At the rev-vdW-DF2 level, the band of the Si-H stretch of SiH3 bonded to Si (the higher in wavenumber of 2 such; one mode per cell) at the reacting site after the step Si2H6(g) → Si2H5* + H* (at neighbouring atoms of two dimers in one row (bare Ge and bare Ge)) on Ge(001)-2×1 surface without adsorbates (simulation cell of 2.6 nm²) (remark: the product may have lower forms) shows a harmonic wavenumber of 2125 cm-1.
At the r2SCAN on HSE06 geometries level, the Fe_{In} defect in c-In2O3 (charge +2, spin 3/2, on the In site with 6 O at a mean 2.18 Å, about S6 symmetry, nucleus: In with 6 O at 2.17 to 2.23 Å, 5.07 Å from the atom with the most spin, mean of 6 alike) (remark: the isotropic part lacks core polarization) shows an isotropic ¹¹⁵In hyperfine coupling a of -0.65 MHz and an axial ¹¹⁵In hyperfine coupling b (A∥ = a + 2b) of 0.12 MHz.
At the r2SCAN+rVV10//rev-vdW-DF2 level, Ta(CH3CH(CH2)CH3)I4* → TaI4* + CH3CH(CH2)CH3* on the Al-terminated Al3Ta(110) surface (remark: this method puts whole depositions too far uphill) shows a reaction energy (each species adsorbed separately) of -1.09 eV.
At the r2SCAN+rVV10 level, bare m-HfO2(001) in a rearranged geometry after 1:2 exchange of oxygen for fluorine at 8.5 O sites/nm² (cell area 1.05 nm²) (remark: a rebuilt layer, which a real surface needn't reach) shows a mean Bader charge (added F bonded to 2 Hf) of -0.74 e and a mean F-Hf bond length (added F bonded to 2 Hf) of 2.082 Å.
At the transition-state theory on optB88-vdW//r2SCAN+rVV10 (no better than guessing on published processes) level, the initial uptake of tricarbonyl(2,3-dimethylbutadiene)ruthenium with no inhibitor on clean Mo(110) vs. SiOCH modelled as methylated a-SiO2 with 2.8 Si-CH3/nm² and 1.4 OH/nm² (precursor pressure at the surface 10 Pa) (remark: r2SCAN+rVV10 missed its lab check on sticking probabilities; first steps on ideal surfaces, not a film's selectivity; one patch of a glass that a learned potential made; the slab may have a lower form; this approach missed its lab check on selectivity; uptake on Mo(110) may be too high; uptake on SiOCH may be too low) shows a log10 of the uptake rate on Mo(110) over that on SiOCH (150 °C) of 10.5.
According to rev-vdW-DF2, the CH3C adlayer on the Mo/Si-terminated (110) surface of tetragonal MoSi2 (A = 1.25 nm²) (remark: the surface itself rearranges) has a work function (8.8 per nm²) of 3.51 eV, a mean Bader charge per adsorbate (8.8 per nm²) of -1.46 e, a work function (9.6 per nm²) of 3.52 eV, a mean Bader charge per adsorbate (9.6 per nm²) of -1.46 e, a work function (10.4 per nm²) of 3.51 eV and a mean Bader charge per adsorbate (10.4 per nm²) of -1.47 e.
According to r2SCAN+rVV10, NMe3 adsorbed on hydroxylated α-Al2O3(0001), with 15.3 bridging OH per nm² (undissociated, 0.73 molecules/nm²) has a deformation energy of the surface of 0.04 eV, a deformation energy of the adsorbate of 0.01 eV, an interaction energy of the deformed adsorbate and surface of -0.70 eV and a nonlocal dispersion term of the adsorption energy of -0.28 eV.
At the HSE level, Be on W's site in 2H-WS2 (space group P63/mmc) (remark: a lower state may be missing) shows a transition level above valence band (0/-1) of 0.34 eV, a transition level below conduction band (0/-1) of 1.25 eV, a transition level above valence band (-1/-2) of 1.03 eV and a transition level below conduction band (-1/-2) of 0.56 eV.
According to rev-vdW-DF2//r2SCAN+rVV10, the reaction Si-H* + PCl3 → Si-Cl* + PHCl2 on Si0.5Ge0.5(100)-(2×1), with one H on each dimer atom (1.22 nm² cell) (remark: not checked against measurements; one random arrangement of the alloy) has a reaction energy (from the separated reactants to the adsorbed products) of -0.82 eV, a reaction energy (from the separated reactants to the separated products) of -0.54 eV and a desorption energy of the gaseous product of 0.28 eV.
According to r2SCAN+rVV10, the reaction [C2H5O]* + Ru(EtCp)2 → EtCp* + [C2H5O]Ru(EtCp) (Ru(EtCp)2 = bis(ethylcyclopentadienyl)ruthenium) at a full inhibitor layer of ethanol (bound by EtOH + OH* → C2H5O* + H2O; 4.7 per nm²) on non-crystalline Ta2O5 with 4.7 surface OH groups per square nanometer (supercell area of 1.27 nm²) (remark: not checked against measurements; one patch of a glass that a learned potential made; the separated products may be too high; the slab has a lower form) has a reaction energy (from the separated reactants to the separated products) of 2.62 eV.
At the LAK ΔSCF on r2SCAN geometries level, a Zn atom (neighbours O at 1.99, 2.05, 2.06 and 2.21 Å; H at 1.72 Å; nearest metal Zn at 2.91 Å; 1.72 Å from the defect) at interstitial H (charge -1; as H on metal; nearest metals Zn at 1.7 Å, Zn at 1.8 Å, Ga at 2.5 Å, Zn at 3.1 Å and Ga at 3.3 Å) in amorphous GaZnO_x (Ga/Zn = 1/1) (remark: not checked against measurements; a learned potential made the glass; usually not the lowest form at this charge; without the cell's charged background, about 0.2 eV higher per unit of positive charge) shows a core-level Zn 2p binding-energy shift (relative to its element's mean in the defect-free film) of -0.51 eV.
At the RPBE on r2SCAN geometries level, amorphous TiN with one Ti atom replaced by P (site-averaged) (remark: not checked against measurements; a learned potential made the glass; some hops differ from the host atom's; only 2 sites gave a value; sites were chosen for an easy hop of the host's atom) shows a binding energy to a neighbouring Ti vacancy (positive if they attract) of 0.51 eV and an activation energy of the vacancy hop relative to Ti's own (barrier difference less binding) of -0.22 eV.
According to r2SCAN ΔSCF, F on O's site next to N on O's site in beta-Ga2O3 (space group C2/m) (charge 0, on the O site with 3 Ga at 1.84 to 1.94 Å and the O site with 4 Ga at 1.87 to 2.07 Å, atom: N with 4 Ga at 1.88 to 1.97 Å, part of the defect) (remark: such values missed their lab check) has a core-level N 1s binding-energy shift (relative to N on O's site at charge -1) of 0.75 eV, an initial-state part of the N 1s shift (relative to N on O's site at charge -1) of 0.75 eV and a final-state (screening) part of the N 1s shift (relative to N on O's site at charge -1) of 0.00 eV.
According to BEEF-vdW on rescaled rev-vdW-DF2 geometries, C in place of one Si atom 3.2 Å below the Si-terminated Mo3Si(110) surface (C relaxes off the site) (remark: the same calculation in rev-vdW-DF2 missed its lab check on pure metals) has a substitution energy (C taken from gaseous CH4 minus 2 H2, Si returned to solid Si) of 5.02 eV.
At the B2GP-PLYP-D3(BJ)//ωB97X-D3(BJ) level, the gas-phase ion-pair formation e⁻ + MoO2Cl(NEtMe) → MoO2Cl⁻ + NEtMe⁺ (rearranged) + e⁻ (remark: not checked against measurements; a ground state's spin is unsure) shows a thermochemical threshold energy at 0 K of 6.79 eV.
According to r2SCAN + a wind-force scattering model, the exchange of a solute Mg atom with a neighboring Rh vacancy in cubic Rh (space group Fm-3m) (d = 2.69 Å, Δ(x, y, z) = (0, 0.5, 0.5) in fractional coordinates) (remark: this method missed its lab check; its sign is often wrong in transition metals) has an electron-wind coefficient K, the wind's effective charge times the resistivity (negative if pushed along the electron flow) (current along the jump) of 26 μΩ cm.
According to ωB97M(2)//PBE0-D3(BJ), the gas-phase reaction Ti(NEtMe)(OMe)3 → Ti(NHMe)(OMe)3 + C2H4 (remark: not checked against measurements) has an activation enthalpy at 298 K (one step) of 277.3 kJ/mol.
At the CCSD(T)//ωB97X-D3(BJ) level, dissociative electron attachment to gas-phase RuCl2(OH) yielding RuCl(OH)⁻ + Cl (remark: not checked against measurements; a ground state's spin is unsure) shows a thermochemical threshold energy at 0 K of 0.47 eV.
According to r2SCAN with spin–orbit coupling + Boltzmann transport with a constant mean free path, cubic Mg1 Ni2 Sn1 (space group Fm-3m) (structure optimized with r2SCAN) (remark: the same calculation in r2SCAN missed its lab check) has an apparent carrier density from the size of the mean Hall coefficient at 295 K of 9.90 ×10²² cm⁻³ and a Hall mobility at 295 K per nm of mean free path of 0.766 cm²/(V s).
According to LC-ωPBE-D3(BJ)/SMD//B3LYP-D4 with no outer waters, the aqueous ligand substitution [WOF4(OH)]⁻ + HF → [WOF5]⁻ + H2O (remark: not checked against measurements, and ωB97M-V/SMD's mean absolute error on binding constants is 8.1 log units) has a log10 of the equilibrium constant at 25 °C of 3.7.
According to HSE06 (partly with r2SCAN force constants) + T-matrix and Boltzmann transport, Ge on Ga's site in zinc-blende GaSb (space group F-43m) (charge +1, no free-carrier scattering, 1e20 defects/cm³) (remark: the same calculation in r2SCAN missed its lab check on dopants that give free carriers; the change in the bonds probably reaches beyond the atoms calculated) has a mean phonon-defect scattering rate from the mass change alone (0.5 THz) of 2.9e-05 ns⁻¹, a mean phonon-defect scattering rate from the mass change alone (1 THz) of 0.00067 ns⁻¹, a mean phonon-defect scattering rate from the mass change alone (1.5 THz) of 0.011 ns⁻¹, a mean phonon-defect scattering rate from the mass change alone (2 THz) of 0.048 ns⁻¹ and a mean phonon-defect scattering rate from the mass change alone (3 THz) of 0.0091 ns⁻¹.
According to CCSD(T)//ωB97X-D3(BJ), the process RuOBr2(g) + e⁻ → RuOBr(g) + Br⁺(g) + 2e⁻ (remark: not checked against measurements; some of this molecule's thresholds have a large triples correction; a ground state's spin is unsure; spin-contaminated) has a thermochemical threshold energy at 0 K of 14.78 eV.
According to B3LYP-D4/C-PCM, the intermediate in the aqueous cleavage of the Si-H bond of Si(AsH2)(SiH3)(OH)-H (a cluster model of silicon with arsenic) by HF2⁻ (3 further explicit waters, etchant at 1 mol/L, associative path; at this point: adduct) has a Si-H distance (bond to the leaving group) of 1.491 Å, a Si-F distance (new bond) of 1.811 Å and an angle between the new bond and the bond to the leaving group of 89 degrees.
At the r²SCAN level, an O atom (bonded to 1 In, 1 Ga and 1 Zn; 3.41 Å from the defect) at interstitial H (charge -1; as a hydroxyl; nearest metals Zn at 2.3 Å, Zn at 2.5 Å, Zn at 2.6 Å, In at 2.7 Å and Ga at 3.3 Å) in amorphous InGaZnO4 (a-InGaZnO4) (remark: such values missed their lab check; a learned potential made the glass; it may ionize in a larger cell; metals trap two of the electrons, and in HSE06 such forms are almost never as stable as charge +1) shows a quadrupole coupling C_Q of ¹⁷O of 4.61 MHz and a field-gradient asymmetry η of 0.51.